{"compound": "the gas-phase dissociative electron attachment e⁻ + Ru(CO)4(NMe3) → Ru(CO)4⁻ + NMe3", "method": "B2GP-PLYP-D3(BJ)//ωB97X-D3(BJ)", "remark": "not checked against measurements", "thermochemical threshold at 0 K [eV]": -0.78}
{"compound": "gas-phase dissociative electron attachment e⁻ + Si(CH2tBu)(OMe)3 → Si(OMe)3 + CH2tBu⁻", "method": "PBE0-D3(BJ)//ωB97X-D3(BJ)", "remark": "not checked against measurements", "thermochemical threshold at 0 K [eV]": 3.88}
{"compound": "the gas-phase dissociative ionization e⁻ + CoCl(CO)2 → CoCl(CO)⁺ + CO + 2 e⁻", "method": "r2SCAN-D4//ωB97X-D3(BJ)", "remark": "not checked against measurements", "thermochemical threshold at 0 K [eV]": 10.46}
{"compound": "the gas-phase dissociative electron attachment e⁻ + Zr(NH2)3(NMe2) → Zr(NH2)3⁻ + NMe2", "method": "ωB97M-V//ωB97X-D3(BJ)", "remark": "not checked against measurements", "thermochemical threshold at 0 K [eV]": 3.64}
{"compound": "the gas-phase dissociative ionization e⁻ + GeMe3Br → GeMe3 + Br⁺ + 2 e⁻", "method": "CCSD(T)//ωB97X-D3(BJ)", "remark": "not checked against measurements", "thermochemical threshold at 0 K [eV]": 15.56}
{"compound": "gas-phase dissociative electron attachment e⁻ + ZnCl2(PMe3) → ZnCl(PMe3) + Cl⁻", "method": "ωB97M-V//ωB97X-D3(BJ)", "remark": "not checked against measurements", "thermochemical threshold at 0 K [eV]": 1.10}
{"compound": "C₂H₅ + H⁺ + 2e⁻ channel in the electron ionization of gas-phase C₂H₆", "system": "parent molecule: ethane", "method": "CCSD(T)//ωB97X-D3(BJ)", "thermochemical threshold at 0 K [eV]": 17.88}
{"compound": "gas-phase dissociative ionization e⁻ + Hf(NMe2)3(OH) → Hf(NMe2)2(OH)⁺ + NMe2 + 2 e⁻", "method": "ωB97M-V//ωB97X-D3(BJ)", "remark": "not checked against measurements", "thermochemical threshold at 0 K [eV]": 9.67}
{"compound": "gas-phase ion-pair formation e⁻ + ZnHMe → ZnH⁺ + CH3⁻ + e⁻", "method": "PBE0-D3(BJ)//ωB97X-D3(BJ)", "remark": "not checked against measurements", "thermochemical threshold at 0 K [eV]": 11.02}
{"compound": "gas-phase dissociative ionization e⁻ + SiH3(OMe) → SiH3⁺ + OCH3 + 2 e⁻", "method": "B2GP-PLYP-D3(BJ)//ωB97X-D3(BJ)", "remark": "not checked against measurements", "thermochemical threshold at 0 K [eV]": 12.71}
{"compound": "the gas-phase dissociative electron attachment e⁻ + GeMe2Br2 → GeMeBr2 + CH3⁻", "method": "r2SCAN-D4//ωB97X-D3(BJ)", "remark": "not checked against measurements", "thermochemical threshold at 0 K [eV]": 3.13}
{"compound": "Cl⁻ production by DEA to gas-phase SnCl(NH₂)₂ with Sn(NH₂)₂ as the neutral fragment", "method": "CCSD(T)//ωB97X-D3(BJ)", "remark": "not checked against measurements", "thermochemical threshold at 0 K [eV]": -1.52}
{"compound": "the gas-phase dissociative ionization e⁻ + WO2(OH) → WO2⁺ + OH + 2 e⁻", "method": "CCSD(T)//ωB97X-D3(BJ)", "remark": "not checked against measurements", "thermochemical threshold at 0 K [eV]": 13.91}
{"compound": "production of CF₃⁻ plus SO₂(OH) by dissociative attachment of a free electron to vapor-phase CF₃SO₃H", "system": "parent molecule: trifluoromethanesulfonic acid", "method": "PBE0-D3(BJ)//ωB97X-D3(BJ)", "remark": "not checked against measurements", "thermochemical threshold at 0 K [eV]": 1.22}
{"compound": "the gas-phase dissociative ionization e⁻ + Ni(MeCp)(allyl) → Ni(MeCp) + allyl⁺ + 2 e⁻", "method": "r2SCAN-D4//ωB97X-D3(BJ)", "remark": "not checked against measurements", "thermochemical threshold at 0 K [eV]": 11.88}
{"compound": "the gas-phase dissociative ionization e⁻ + W(O)H → WH + O⁺ + 2 e⁻", "method": "B2GP-PLYP-D3(BJ)//ωB97X-D3(BJ)", "remark": "not checked against measurements", "thermochemical threshold at 0 K [eV]": 21.02}
{"compound": "the gas-phase dissociative ionization e⁻ + VO(OMe)2 → V(OMe)2 + O⁺ + 2 e⁻", "method": "ωB97M-V//ωB97X-D3(BJ)", "remark": "not checked against measurements", "thermochemical threshold at 0 K [eV]": 19.52}
{"compound": "dissociative ionization of gaseous ZrF(NH₂) by electron impact to give ZrF + NH₂⁺ + 2 e⁻", "method": "ωB97M-V//ωB97X-D3(BJ)", "remark": "not checked against measurements; a ground state's spin is unsure", "thermochemical threshold at 0 K [eV]": 15.30}
{"compound": "gas-phase dissociative ionization e⁻ + InMe(OEt) → InMe⁺ + OEt + 2 e⁻", "method": "PBE0-D3(BJ)//ωB97X-D3(BJ)", "remark": "not checked against measurements; a structure keeps a stray imaginary mode", "thermochemical threshold at 0 K [eV]": 9.03}
{"compound": "gas-phase dissociative electron attachment e⁻ + Al(SiMe3)Cl → AlCl + SiMe3⁻", "method": "ωB97M-V//ωB97X-D3(BJ)", "remark": "not checked against measurements", "thermochemical threshold at 0 K [eV]": 0.03}
{"compound": "gas-phase electron-impact dissociative ionization e + RuH(CO) → Ru(CO)⁺ + H + 2e", "method": "r2SCAN-D4//ωB97X-D3(BJ)", "remark": "not checked against measurements", "thermochemical threshold at 0 K [eV]": 10.63}
{"compound": "the gas-phase dissociative ionization e⁻ + AsH2(tBu) → AsH2⁺ + tBu + 2 e⁻", "method": "PBE0-D3(BJ)//ωB97X-D3(BJ)", "remark": "not checked against measurements", "thermochemical threshold at 0 K [eV]": 11.77}
{"compound": "gas-phase electron-impact dissociative ionization e + MnO(OH) → MnO⁺ + OH + 2e", "method": "ωB97M-V//ωB97X-D3(BJ)", "remark": "not checked against measurements; spin-contaminated", "thermochemical threshold at 0 K [eV]": 12.23}
{"compound": "formation of the N₂⁺/W(CO)₂⁻ ion pair in electron collisions with free W(CO)₂(N₂) molecules", "method": "PBE0-D3(BJ)//ωB97X-D3(BJ)", "remark": "not checked against measurements", "thermochemical threshold at 0 K [eV]": 15.65}
{"compound": "electron-induced gas-phase heterolysis of Zr(SiH₃)₄ to Zr(SiH₃)₃⁺ and SiH₃⁻ with rearrangement of the cation", "method": "CCSD(T)//ωB97X-D3(BJ)", "remark": "not checked against measurements", "thermochemical threshold at 0 K [eV]": 6.70}
{"compound": "gas-phase dissociative ionization e⁻ + Ta(NtBu)Br3 → Ta(NtBu)Br2⁺ + Br + 2 e⁻", "method": "B2GP-PLYP-D3(BJ)//ωB97X-D3(BJ)", "remark": "not checked against measurements", "thermochemical threshold at 0 K [eV]": 11.80}
{"compound": "the gas-phase dissociative electron attachment e⁻ + Mo(NtBu)(NMe2)2 → Mo(NtBu)(NMe2) + NMe2⁻", "method": "r2SCAN-D4//ωB97X-D3(BJ)", "remark": "not checked against measurements; a ground state's spin is unsure", "thermochemical threshold at 0 K [eV]": 2.45}
{"compound": "gas-phase dissociative ionization e⁻ + NiF(acac) → NiF + acac⁺ (rearranged) + 2 e⁻", "system": "acac: acetylacetonato", "method": "B2GP-PLYP-D3(BJ)//ωB97X-D3(BJ)", "remark": "not checked against measurements", "thermochemical threshold at 0 K [eV]": 12.34}
{"compound": "the gas-phase dissociative electron attachment e⁻ + Ru(PhEt)(C4H6) → Ru(PhEt)⁻ + 1,3-C4H6", "system": "PhEt: ethylbenzene, ligand: butadiene", "method": "PBE0-D3(BJ)//ωB97X-D3(BJ)", "remark": "not checked against measurements", "thermochemical threshold at 0 K [eV]": 3.09}
{"compound": "reaction SiF(NH₂)(g) + e⁻ → SiF⁻(g) + NH₂(g)", "method": "ωB97M-V//ωB97X-D3(BJ)", "remark": "not checked against measurements", "thermochemical threshold at 0 K [eV]": 3.95}
{"compound": "gas-phase electron-impact dissociative ionization e + HfHCl → HfH⁺ + Cl + 2e", "method": "r2SCAN-D4//ωB97X-D3(BJ)", "remark": "not checked against measurements", "thermochemical threshold at 0 K [eV]": 12.10}
{"compound": "reaction InCl₂(OH₂)(g) + e⁻ → InCl(OH₂)⁺(g) + Cl⁻(g) + e⁻", "method": "r2SCAN-D4//ωB97X-D3(BJ)", "remark": "not checked against measurements", "thermochemical threshold at 0 K [eV]": 7.20}